Computed values

Crystal, Space group, Functional, Volume [Å³ per atom]
Ca2RhAl3, R-3m, TM, 19.3
ordered Sn₀.₇₅Si₀.₂₅O₂, #143, DFT-HSE06, 21.9